Calculated properties

r2SCAN with half a core hole predicts that an O atom (neighbours Ga at 1.85 Å (which has 4 O), Ga at 1.86 Å (4 O), Zn at 1.99 Å (4 O)) in a-GaZnO (Ga:Zn = 2:1) (non-defective cell, melt-quench realization 8, spectrum broadened by 1 eV, photon energies calibrated using the experimental ZnO peak) (remark: such values missed their lab check; a learned potential made the glass) has an O K-edge absorption onset at a cross section of 0.25 Mb of 532.64 eV, a centroid energy of the O K-edge absorption spectrum between 528 and 548 eV of 539.03 eV, a position of the 1st of 2 absorption peaks at the O K edge of 535.1 eV and an O K-edge XAS peak position (peak 2 of 2) of 540.1 eV.
r2SCAN+rVV10 predicts that the band of the umbrella of CH3 bonded to C (2 modes per cell) at the reacting site after the step ZnEt2 → ZnEt* + Et* on bare Ru(0001) surface (1.0 nm² surface cell) (remark: not checked against measurements; the product may have lower forms) has an infrared intensity per cell for polarization perpendicular to the surface of 3.7 km/mol.
harmonic transition-state theory on RPBE//rev-vdW-DF2 predicts that the reaction Ir(EtCp)(cod)* → Ir(cyclo[CCH2CH2CHCHCH2CH2CH])(EtCp)* + H* on Ir(211) precovered with 7.7 O per nm² (1.82 nm² cell, cod: 1,5-cyclooctadiene) (remark: the barrier may be too high, as the path starts above the reactants' lowest state; may be too fast, as any rise to the separated fragments isn't counted) has a log10 of the rate constant of the forward reaction in s⁻¹ at 200 °C of -14.3, a log10 of the rate constant of the forward reaction in s⁻¹ at 300 °C of -9.4 and a log10 of the rate constant of the forward reaction in s⁻¹ at 400 °C of -6.0.
ωB97X-D3(BJ) predicts that the InH₂F + SiH₄ → InH₃ + SiH₃F TS (ligand exchange, gas phase) (reaction path with 2S+1 = 1) has a forming Si–F bond length of 1.81 Å and a MBO of the forming Si–F bond of 0.62.
transition-state theory with Eckart tunneling on PW6B95-D3(BJ)//ωB97X-D3(BJ) gives the ligand redistribution MoH₃Cl₂(g) + SiH₄(g) → MoH₄Cl(g) + SiH₃Cl(g) (remark: not checked against measurements; a lower saddle may exist) a log₁₀ of the second-order rate constant (cm³ molecule⁻¹ s⁻¹) in the infinite-pressure limit at 100 °C of -21.9, a log₁₀ of the second-order rate constant (cm³ molecule⁻¹ s⁻¹) in the infinite-pressure limit at 200 °C of -20.1, a log₁₀ of the second-order rate constant (cm³ molecule⁻¹ s⁻¹) in the infinite-pressure limit at 300 °C of -18.8 and a log₁₀ of the second-order rate constant (cm³ molecule⁻¹ s⁻¹) in the infinite-pressure limit at 400 °C of -18.0.
harmonic transition-state theory on RPBE//rev-vdW-DF2 gives the reaction Ni(cyclo[CCHCHCHCH])(Cp)* → Ni(Cp)* + cyclo[CCHCHCHCH]* on Ni/Si-terminated NiSi(010) (axes b < a < c) (remark: an adsorbate's ring lies on the surface, and has nearly left its metal; the surface itself rearranges; the barrier may be far too high, as the path may not begin at the reactant's lowest pose; may include a sideways shift of the top layer, which this method favours) a log10 of the rate constant of the forward reaction in s⁻¹ at 200 °C of 9.2, a log10 of the rate constant of the forward reaction in s⁻¹ at 300 °C of 9.9 and a log10 of the rate constant of the forward reaction in s⁻¹ at 400 °C of 10.5.
HSE06 predicts that oxygen vacancy in amorphous indium–gallium–zinc oxide (In:Ga:Zn atomic ratio 2:3:1) (mean over 3 sampled sites, local environment of O: 2 In + 2 Ga) (remark: a learned potential made the glass; not checked against measurements) has an E_a,min (single vacancy hop, q = +2) of 0.76 eV.
PBEsol ΔSCF on r2SCAN geometries predicts that the Hᵢ–Se_As complex in zinc-blende GaAs (F4̄3m) (charge 0, atom: Se with 3 Ga at 2.49 Å, part of the defect) (remark: such values missed their lab check, which had only other elements; one k-point can split like atoms by about 0.3 eV) has a ΔE_B(Se 3d) relative to Se_As (q = +1) of -0.64 eV.
r2SCAN with HSE06 band edges + a hydrogenic model with r2SCAN's band mass predicts that Cd_Ga in AlGa₇As₈ (F4̄3m) (ordered alloy, Wyckoff 24g, coordinated by 4 As at an average distance of 2.46 Å, most favourable growth limit, chemical potentials relative to the elemental phases of -0.23 eV (Cd) and -0.8 eV (Ga)) (remark: not checked against measurements) has an E_f(q = 0, E_F = E_VBM) of 1.01 eV.
HSE06 gives the Nb_Hf–La_Hf complex in m-HfO₂ (charge +1, spin 1/2, about C1 symmetry, nucleus: Hf with 7 O at 2.00 to 2.42 Å, 2.2 Å from the atom with the most spin) (remark: the isotropic part lacks core polarization) a smallest-magnitude principal value of the ¹⁷⁷Hf hyperfine tensor of -22.9 MHz, an intermediate-magnitude principal value of the ¹⁷⁷Hf hyperfine tensor of -24.9 MHz and a largest-magnitude principal value of the ¹⁷⁷Hf hyperfine tensor of -26.9 MHz.
r2SCAN + T-matrix and Boltzmann transport gives Fe_Zr in m-ZrO₂ (charge state -1, 5 unpaired electrons, free-carrier scattering neglected, defect concentration 1 × 10²⁰ cm⁻³, directionally averaged) (remark: this method missed its lab check on dopants that give free carriers; the defect's scattering is probably a little low; leaves out scattering by the defect's spin or reorientation; the host's anharmonic force constants fit less well than usual) a κ_L (300 K, defect IFC perturbation only) of 8.84 W/mK.
rev-vdW-DF2 gives a 2-atom Ni cluster on monolayer MoTe2 (lowest form found, unreacted with the surface) (remark: the same calculation in r2SCAN+rVV10 missed its lab check; an atom lies within the surface; rests on an intact structure that is metastable against reacting with the surface) an energy per atom to break the cluster up completely into isolated adatoms on the surface of -0.37 eV, a ΔE for detaching one adatom to infinite separation on the surface of -0.74 eV and a per-atom energy with the bulk metal as zero of 1.23 eV.